{"compound": "zinc-blende ZnO", "system": "biaxial ε∥ = +2%, (111) plane", "method": "PBE+D4+U", "ΔE vs. the undeformed cell [meV/atom]": 6.887, "half-trace of the in-plane stress tensor (compression negative) [GPa]": 5.383}